Q: What does r2SCAN give for the point defect Nb_Ru^{0} in Pt2RuNb (P4/mmm) (periodic cell with 32 atoms)?
A: The mean outward shift of the defect site's first shell of neighbours is 0.025 Å and the largest shift of a host atom is 0.085 Å.

Q: What does r2SCAN give for the point defect V_Nb^{0} in Rh3NbTi2 (P4/mmm) (periodic cell with 24 atoms)?
A: The mean outward shift of the defect site's first shell of neighbours is -0.078 Å and the largest shift of a host atom is 0.341 Å.